Computed values

Within r²SCAN on r²SCAN+rVV10 geometries, a surface W atom (bonded to 10 W, and to Cl and Ti of the adsorbate; level with the adsorbate-free surface's top heavy atom; one of 4 alike) beside intact adsorbed TiCl4 on clean W(110) (coverage 0.88 per nm²) (remark: at best metastable, as a reacted form is lower) is found to have an initial-state Bader charge of W (no core hole) of 0.08 e, a Bader atomic charge q(W) in the core-hole final state, hole charge counted of -0.52 e and a max–min spread in initial-state W 4f7/2 chemical shifts among like atoms of 0.18 eV.
Within optB88-vdW//rev-vdW-DF2, H atom transfer from adsorbed CH3C(CH2)NC(CH3)NCH(CH2)CH2 to the Al-terminated NiAl(100) surface, leaving CH2CH(CH2)NC(CH3)NC(CH2)CH2* (remark: the same calculation in rev-vdW-DF2 missed its lab check) is found to have an activation energy (Ea) relative to the adsorbed reactant state of 0.69 eV.
Within r²SCAN+rVV10, the reaction Si-H* + Ta(OEt)5 → Si-Ta(OEt)4* + EtOH (ligand exchange on a hydrogen-ended surface) on Si(100)-2×1 fully terminated by H–Si–Si–H dimers (1.18 nm² cell) is found to have a newly formed Ta–Si bond distance in the final state of 2.61 Å.
Ti(HI)(NH)I3* dissociation into Ti(NH)I3* and HI* on the N/Ti-terminated TiN(100) surface was studied in harmonic transition-state theory on optB88-vdW//rev-vdW-DF2 (remark: the same calculation in rev-vdW-DF2 missed its lab check on barriers), where its log10 of the forward rate constant in s⁻¹ at 200 °C equals 12.4, its log10 of the forward rate constant in s⁻¹ at 300 °C equals 12.5 and its log10 of the forward rate constant in s⁻¹ at 400 °C equals 12.6.
Within DD-r²SCAN, a titanium vacancy defect (VTi) in anatase titanium dioxide (I41/amd, #141) (net spin 0 μB at charge -2 and 1 μB at charge -3, in a metastable form at charge -2) (remark: one charge is never the lowest (negative U); a lower electronic state was found; such values missed their lab check) is found to have a Franck–Condon relaxation energy in charge state -2 after a vertical transition from charge state -3 of 2.32 eV.
Within r²SCAN on HSE06 geometries, Ge on Al's site next to interstitial O in alpha-Al2O3 (R-3c) (charge 0, spin 1/2, about C1 symmetry, nucleus: O with 3 Al at 1.83 to 2.03 Å and 1 Ge at 1.88 Å, 3.89 Å from the atom with the most spin) (remark: this charge is never the stable one) is found to have an integrated spin magnetization in the atom's Voronoi volume of 0.036 electrons.
a single Nb adatom at an A step (with a square microfacet) of Cu(111) was studied in transition-state theory on r²SCAN+rVV10 (remark: this method missed its lab check on barriers; the adatom is metastable, as it's lower once it enters or rearranges the surface; the prefactor is assumed, and may be tenfold off), where its per-path rate constant for interlayer exchange down the step at 25 °C equals 1.2e+08 s⁻¹, its per-path rate constant for interlayer exchange down the step at 100 °C equals 8e+08 s⁻¹, its per-path rate constant for interlayer exchange down the step at 250 °C equals 7.1e+09 s⁻¹ and its per-path rate constant for interlayer exchange down the step at 400 °C equals 2.4e+10 s⁻¹.
Within optB88-vdW//rev-vdW-DF2, the reaction MoOCl4* → MoCl4* + O* on Mo(321) precovered with 5.4 Al per nm² (1.11 nm² cell) (remark: the same calculation in rev-vdW-DF2 missed its lab check on clean surfaces' barriers; an adsorbed state may be short-lived; it may split as it lands) is found to have an activation energy (Ea) relative to the adsorbed reactant state of 0.33 eV.
Within ωB97X-D3(BJ), the gas-phase abstraction reaction of Ti(CH3)Cl3 with CH3 to give Ti(CH3)Cl2 and CH3Cl is found to have an internuclear separation of the reacting Ti–Cl bond in the first reactant of 2.17 Å, a MBO of the reacting Ti–Cl bond in reactant 1 of 1.15 and a Hirshfeld charge of Ti in the first reactant of 0.45 e.
Hf0.5Zr0.5O2:Ba (Pca2₁, 3.12% cation-site substitution, 1.56% of O sites vacant for charge balance) (clamped to the polar phase's (001) plane at -1% biaxial strain, in its own lowest orientation, one quasi-random Zr16Hf15BaO63 cell) was studied in GGA-PBEsol (remark: not checked against measurements), where its calculated E_gap (counting any defect levels) equals 3.84 eV.
Within r²SCAN, a rhenium dopant on a rhodium site (ReRh) in rhodium silicide (Pnma, #62) (rich limits set by the pure elements or spontaneous vacancies, ignoring other compounds) (remark: not checked against measurements) is found to have a solution energy of Re under Rh-rich conditions, relative to bulk Re of 1.64 eV and a solution energy of Re under Si-rich conditions, relative to bulk Re of -0.05 eV.
Within GGA-PBEsol, the band of the umbrella of CH3 bonded to Si (3 modes per cell) at the reacting site before the step O-SiMe3* + Sn(NMe2)4 → O-Sn(NMe2)3* + SiMe3(NMe2) (earlier: SiMe3(NMe2) binds at O-H and loses NMe2 as HNMe2) on α-cristobalite SiO2(101) with a single-silanol density of 4.9 nm⁻² (1.6 nm² cell) (remark: not checked against measurements; rough, from few k-points) is found to have an infrared intensity per cell, sum of the two in-plane polarizations of 99 km/mol.
An O atom (neighbours Ga at 1.83 Å (which has 4 O), Zn at 1.97 Å (5 O), In at 2.15 Å (5 O)) in amorphous InGaZnO4 quenched at 3 K/ps (defect-free, quenched sample 6, 1 eV broadening, energy scale calibrated to ZnO's measured peak) was studied in r²SCAN with half a core hole (remark: not checked against measurements; a learned potential made the glass), where its peak absorption cross section at the oxygen K edge (1st peak out of 2) equals 1.11 Mb and its peak absorption cross section at the oxygen K edge (2nd peak out of 2) equals 1.12 Mb.
Mn-substituted ZnO in the layered hexagonal phase, kept flat, with Mn at 4.17% cation-site occupancy (stress-free, one quasi-random Zn46Mn2O48 cell) was studied in HSE06 on r²SCAN+rVV10 geometries (remark: not checked against measurements), where its valence band edge relative to the wurtzite VBM, with levels aligned at the anions equals 0.37 eV and its conduction band edge position relative to the wurtzite conduction band edge, aligned at the anions equals 0.05 eV.
Within r²SCAN, the tantalum-silicon pair (TaHf–SiHf) in HZO (Pc, #7) (polar orthorhombic phase, Hf and Zr in alternate (001) planes, charge -1, atom: O with 1 Ta at 1.93 Å, 2 Zr at 2.12 to 2.22 Å and 1 O at 2.44 Å, 1.9 Å from the defect) is found to have a ground-state partial charge on oxygen from Bader analysis of -1.26 e and a change in O Bader charge relative to the perfect crystal of 0.08 e.
Within harmonic transition-state theory on r²SCAN+rVV10//rev-vdW-DF2, detachment of CF3C(O)CC(CF3)O from the Rh adatom of Rh(CF3C(O)CC(CF3)O)* on Rh(100), with CF3C(O)CC(CF3)O remaining on the surface (remark: the same calculation in rev-vdW-DF2 missed its lab check on barriers; a bond is so stretched that an adsorbate may be little more than its pieces; a ligand is bound by another atom than usual) is found to have a log10 of the forward rate constant in s⁻¹ at 200 °C of 4.1, a log10 of the forward rate constant in s⁻¹ at 300 °C of 5.6 and a log10 of the forward rate constant in s⁻¹ at 400 °C of 6.7.
Within HSE06-D3(BJ)//r²SCAN+rVV10, the etch step (*N)2(*NH)Si(OCH3) + HCl(g) → (*N)2(*NH)SiCl + CH3OH(g) (HCl replacing OCH3) on NH2/NH-terminated β-Si3N4(0001) (6.0 NH2/nm², 6.0 NH/nm²) (1.50 nm² cell) (remark: the saddle may be that of another motion) is found to have a calculated electronic band gap of the thin slab in the transition structure, with surface states included of 3.71 eV.
the reaction Ir(EtCp)* → Ir* + (EtCp)* on Ir(100) was studied in r²SCAN+rVV10//rev-vdW-DF2 (remark: the same calculation in rev-vdW-DF2 missed its lab check; DFT didn't follow the whole path), where its activation energy (Ea) relative to the adsorbed reactant state equals 1.70 eV.
monoclinic HfO2, space group P21/c, with La on 3.12% and V on 3.12% of cation sites (stress-free, one quasi-random Hf30LaVO64 cell) was studied in r²SCAN (remark: not checked against measurements), where its one third of the trace of the optical dielectric tensor equals 4.67.
Within rev-vdW-DF2, SiCl2 adsorbed on Si-terminated Mo3Si(110) precovered with 14.8 Si per nm² (1.35 nm² cell) (remark: this method missed its lab check on clean surfaces; an adsorbed state may be short-lived; the layer has a lower arrangement that the search missed) is found to have an adsorption energy (negative values indicate binding) of -1.87 eV and an adsorption energy difference from the bare surface (positive if weaker) of 0.50 eV.
interstitial nitrogen just below the scandium-terminated (010) surface of ScSi (axes c < a < b, 1.7 N atoms/nm², most stable site up to 2.15 Å deep) was studied in rev-vdW-DF2 (remark: this method missed its lab check on pure metals), where its N absorption energy E_abs referenced to gas-phase NH3 − 3/2 H2 (negative values are exothermic) equals 0.30 eV.
gaseous Al2(NiPr2)2H4 (from the crystal with space group C2/c, 2 formula units per primitive cell) was studied in rev-vdW-DF2, where its harmonic wavenumber of the lowest-frequency vibrational mode equals 13 1/cm.
Within r²SCAN, interfacial diffusion of Ar along the Ti-terminated Rh(111)–TiN(111) coincidence boundary (matched at 16:13 surface cells, rotated by 13.9°, TiN strained by -0.4% and -0.4%) (remark: this method missed its lab check; an idealized interface) is found to have a ΔE_seg (reference: most stable solute site in bulk Rh, negative = segregation favored) of -0.89 eV.
Within RPBE//r²SCAN+rVV10, the reaction MnH2* → Mn vacancy + MnH2(g) at a top Mn atom (originally bonded to 5 Cl) on MnCl2(10-14) slab (1.58 nm² cell) (remark: not checked against measurements; a state may be metastable) is found to have an E_des of the etch product of 1.54 eV.